First-principles data

At the B2GP-PLYP-D3(BJ)//ωB97X-D3(BJ) level, the gas-phase dissociative electron attachment e⁻ + SbH2(NHMe) → SbH(NHMe) + H⁻ (remark: not checked against measurements) shows a thermochemical threshold energy at 0 K of 2.10 eV.

According to B2GP-PLYP-D3(BJ)//ωB97X-D3(BJ), dissociative electron capture by BF(OH) in the gas phase giving BF + OH⁻ (remark: not checked against measurements) has a thermochemical threshold energy at 0 K of 2.36 eV.

According to PBE0-D3(BJ)//ωB97X-D3(BJ), the gas-phase dissociative ionization e⁻ + CF2ICF2I → CF2I⁺ + CF2I + 2 e⁻ (parent molecule: tetrafluoro-1,2-diiodoethane) has a thermochemical threshold energy at 0 K of 11.55 eV.

According to B2GP-PLYP-D3(BJ)//ωB97X-D3(BJ), the gas-phase dissociative electron attachment e⁻ + Co(EtCp)2 → Co(EtCp)⁻ + EtCp (remark: not checked against measurements) has a thermochemical threshold energy at 0 K of 3.05 eV.

At the PBE0-D3(BJ)//ωB97X-D3(BJ) level, the gas-phase dissociative ionization e⁻ + GaMe2(NHtBu) → GaMe(NHtBu)⁺ + CH3 + 2 e⁻ (remark: not checked against measurements) shows a thermochemical threshold energy at 0 K of 8.96 eV.

According to PBE0-D3(BJ)//ωB97X-D3(BJ), the electron-induced loss of a singly charged fluorine cation from gas-phase SnF4(PH3) leaving neutral SnF3(PH3) and 2 free electrons (remark: not checked against measurements) has a thermochemical threshold energy at 0 K of 21.96 eV.

According to PBE0-D3(BJ)//ωB97X-D3(BJ), the gas-phase ion-pair formation e⁻ + AlMe3(OH2) → AlMe2(OH2)⁺ + CH3⁻ + e⁻ (remark: not checked against measurements) has a thermochemical threshold energy at 0 K of 8.60 eV.

At the PBE0-D3(BJ)//ωB97X-D3(BJ) level, the gas-phase ion-pair formation e⁻ + IrF2Cl2 → IrF2Cl⁺ + Cl⁻ + e⁻ (remark: not checked against measurements; a ground state's spin is unsure) shows a thermochemical threshold energy at 0 K of 9.45 eV.